Computed values

Q: What does rev-vdW-DF2//r2SCAN+rVV10 give for the reaction triazole → C2H2N3* + H* (by N-H scission, opening one of the surface's Si-O bonds; triazole = 1,2,4-triazole) on amorphous SiO2 with 4.1×10¹⁴ OH/cm² (lateral cell area: 1.45 nm²) (remark: r2SCAN+rVV10 missed its lab check on barriers; one patch of a glass that a learned potential made; the slab has a lower form)?
A: The activation barrier relative to the adsorbed state is 1.48 eV and the ΔE‡ relative to the separated reactants is 0.30 eV.